DFT-r2SCAN run on monoclinic HfO2, In_{Hf}–N_{O} pair, charge +3, at a 3-fold site of O, C1 symmetry finished: mean distance from N to 2 O neighbours (for the defect's N) = 1.367 Å, net spin moment = 1 μB
PBEsol ΔSCF on r2SCAN geometries run on diamond cubic Si (Fd-3m, cubic), S_{Si}–Se_{Si} pair, charge 0, atom: Se with 3 Si at 2.41 to 2.42 Å, part of the defect (remark: such values missed their lab check, which had only other elements; one k-point can split like atoms by about 0.3 eV; less sure, as charge may have moved towards the hole) finished: core-level Se 3d binding-energy shift (relative to Se on Si's site at charge 0) = -0.46 eV
rev-vdW-DF2 run on an adlayer of BH on Mo(111), 1.2 nm² cell finished: work function (20.0 per nm²) = 4.62 eV, mean Bader charge per adsorbate (20.0 per nm²) = -0.32 e, work function (22.5 per nm²) = 4.71 eV, mean Bader charge per adsorbate (22.5 per nm²) = -0.28 e
ωB97M-V//PBE0-D3(BJ) run on gas-phase reaction VO(NH2)3 → VO(NH2)2 + NH2 (remark: not checked against measurements) finished: bond dissociation enthalpy at 298 K = 286.8 kJ/mol, Gibbs energy of reaction at 298 K and 1 bar = 238 kJ/mol, Gibbs energy of reaction at 500 K and 1 bar = 205 kJ/mol, Gibbs energy of reaction at 700 K and 1 bar = 173 kJ/mol
scalar-relativistic LDA run on isolated neutral Li–Ar diatomic system, lowest electronic state found, relative to the separate atoms (remark: not checked against measurements) finished: interaction energy (0.6 Å apart) = 109.3 eV, interaction energy (0.7 Å apart) = 72.63 eV, interaction energy (0.8 Å apart) = 50.89 eV, interaction energy (0.9 Å apart) = 35.85 eV, interaction energy (1 Å apart) = 24.81 eV, interaction energy (1.1 Å apart) = 16.83 eV
PBE0-D3(BJ) run on gas-phase reaction ZnCpCl → ZnCl + Cp finished: Zn-C distance to the leaving ligand in the reactant = 2.220 Å, total Wiberg-Mayer bond order to the leaving ligand = 0.45, Bader charge on the leaving ligand in the reactant = -0.48 e, electronic dissociation energy to unrelaxed fragments = 304 kJ/mol
a collision-limit estimate on CCSD(T)//PBE0-D3(BJ) run on gas-phase reaction Bi(OiPr)3 → Bi(OiPr)2 + OiPr (remark: not checked against measurements) finished: log10 of an upper bound on the high-pressure rate constant in s⁻¹ (200 °C) = -11.3, log10 of an upper bound on the high-pressure rate constant in s⁻¹ (300 °C) = -5.7, log10 of an upper bound on the high-pressure rate constant in s⁻¹ (400 °C) = -1.8
r2SCAN on r2SCAN+rVV10 geometries run on clean GaN(10-10), surface Ga atom (bonded to 3 N, and to O of the adsorbate; level with the adsorbate-free surface's top heavy atom) beside the adsorbed product of the step MoO2Cl2 → MoO2Cl* + Cl*, coverage 1.01 per nm² (remark: the product may have lower forms) finished: Bader charge of Ga (ground state) = 1.66 e, Bader charge of Ga (with the core hole, counting its charge) = 1.99 e
HSE06 on r2SCAN+rVV10 geometries run on polar o-Hf0.5Zr0.5O2 with 6.25% of the cations replaced by Ge, (001) film at +1% biaxial strain, one quasi-random Hf15Zr15Ge2O64 cell, uniform polarization reversal through the tetragonal structure (remark: not checked against measurements; the tetragonal structure is distorted) finished: switching barrier = 24.3 meV per formula unit
r2SCAN+rVV10+SOC run on F adatom on free-standing monolayer GaTe (remark: the same atoms are lower as another defect; such values missed their lab check) finished: transition level above valence band (+1/0) = 0.68 eV, transition level below conduction band (+1/0) = 1.03 eV, transition level relative to the vacuum level (+1/0) = -4.73 eV, transition level above valence band (0/-1) = 0.80 eV, transition level below conduction band (0/-1) = 0.91 eV, transition level relative to the vacuum level (0/-1) = -4.61 eV
a collision-limit estimate on PBE0-D3(BJ) run on gas-phase reaction GeMe3(iBu) → GeMe3 + iBu (remark: not checked against measurements) finished: log10 of an upper bound on the high-pressure rate constant in s⁻¹ (200 °C) = -14.4, log10 of an upper bound on the high-pressure rate constant in s⁻¹ (300 °C) = -8.4, log10 of an upper bound on the high-pressure rate constant in s⁻¹ (400 °C) = -4.2
one-shot HSE06 on r2SCAN+rVV10 orbitals and geometries run on freestanding AlN thin film with (110) surfaces and 6 cation layers derived from the Fm-3m rocksalt structure, bare (remark: not checked against measurements; the k-mesh can miss a band edge) finished: ionisation energy (mean of both faces) = 5.40 eV, electron affinity (mean of both faces) = 3.13 eV, computed band gap (counting any surface states) = 2.26 eV
HSE06-D3(BJ)//r2SCAN+rVV10 run on amorphous Al2O3 with 7.2 OH per nm², reaction O-H* + MoOCl4 → O-MoOCl3* + HCl, 1.11 nm² cell (remark: r2SCAN+rVV10 missed its lab check on barriers; one patch of a glass that a learned potential made; other bonds change too; the slab has a lower form) finished: transition-state energy (relative to the separated reactants) = -1.38 eV
rev-vdW-DF2 run on Ta(CH3)2Cl* dissociation to Ta(CH3)Cl* + CH3* on TaSi2(10-12)-Si (remark: this method missed its lab check; the surface itself rearranges) finished: activation barrier from the adsorbed reactant = 0.54 eV
DFT-r2SCAN run on tetragonal intermetallic Al3Hf (I4/mmm, no. 139), substitutional Cl impurity at the Al site, Al site (2b) in the TiAl3-type structure finished: relaxation volume (256-site supercell) = 1.5 Å³, distance from the defect atom to the nearest Hf atom = 2.62 Å, Bader charge of the Cl defect atom = -0.98 e
rev-vdW-DF2//PBE0-D3(BJ) run on gas-phase reaction MoBr3 → MoBr2 + Br (remark: not checked against measurements) finished: reaction enthalpy at 298 K = 348.5 kJ/mol
RPBE on r2SCAN+rVV10 geometries run on Ag(001)/P4mm-PbZr0.5Ti0.5O3(001)/Ag(001) junction in short circuit, 17 cation planes thick, ending in PbO, ordered alloy, fcc Ag strained to fit the film, single domain (remark: the same calculation in r2SCAN+rVV10 missed its lab check; an interface reacted; includes any change in the interface's bonding) finished: change in the electron barrier on polarization switching (pointing away from the electrode minus toward it) = 0.36 eV
DFT-HSE06 run on ferroelectric LiTaO3 (R3c, rhombohedral), Ga_{Li} (remark: the host's gap is unsure) finished: transition level above valence band (+2/0) = 5.07 eV, transition level below conduction band (+2/0) = 0.42 eV
ωB97M-V/SMD//B3LYP-D4 with 12 explicit outer waters and a learned potential's vibrations run on aqueous conversion of [La(OH)2(H2O)6]⁺ (square antiprismatic, singlet) to [La(OH)2(H2O)4]⁺ (octahedral, singlet), balanced by liquid water (remark: not checked against measurements; unsure by about 10 kJ/mol) finished: standard Gibbs energy change at 25 °C = 27.0 kJ/mol
DD-r2SCAN run on alpha-quartz SiO2 (P3221), Hg on Si's site, net spin 1 μB at charge -1 and 0 μB at charge -2, in a metastable form at charge -1 (remark: such values missed their lab check) finished: vertical emission energy if radiative (electron capture at charge -1) = 3.45 eV, vertical photoionization energy (electron release from charge -2) = 6.52 eV, vertical emission energy if radiative (hole capture at charge -2) = 4.06 eV, vertical photoionization energy (hole release from charge -1) = 7.13 eV
DFT-HSE06 run on an O vacancy in amorphous In-Zn oxide (In:Zn = 1:3), 153-atom sample no. 7 (remark: a learned potential made the glass; not checked against measurements; the RPA puts such levels lower in energy) finished: transition level below conduction band (+2/0, between each charge's most stable site) = -0.36 eV
RPBE//rev-vdW-DF2 run on Si* + MoCl5* → SiCl* + MoCl4* on Si-terminated Mo3Si(110) (remark: this method puts whole depositions too far uphill) finished: reaction energy (each species adsorbed separately) = -0.43 eV
r2SCAN+rVV10 run on polar orthorhombic (Pca21) HfO2 with Ce on 6.25% of the cation sites, (001) film at +3% biaxial strain, one quasi-random Hf30Ce2O64 cell, single domain, axis 1 the long one and 3 along the polarization as counted from fluorite (remark: not checked against measurements) finished: piezoelectric constant d33,f of a clamped film (along its normal) = -7.84 pm/V
r2SCAN+rVV10//rev-vdW-DF2 run on Ir(211): Ir(CF3C(O)CC(CF3)O)(CO)2* -> Ir(CO)2* + CF3C(O)CC(CF3)O* (remark: this method puts whole depositions too far uphill) finished: reaction energy (each species adsorbed separately) = -0.91 eV